Calculated properties

Within r2SCAN+rVV10, the reaction B-N + HBr → B-Br + H-N of one molecule with one B-N bond in amorphous SiBCN with 8% H (modelled as Si28B24N54C8H10) (at one 1.46 Å bond picked for a low transition state, with the attacked B bonded to 2 N and 1 C, and the leaving N to 1 B and 2 Si at angles of 109° and 114° to the bond, before the molecule comes) (remark: the glass is a bond-switching model) is found to have an attacked-B Bader charge of 2.12 e and an atoms-in-molecules (AIM) net charge of the leaving nitrogen of -2.32 e.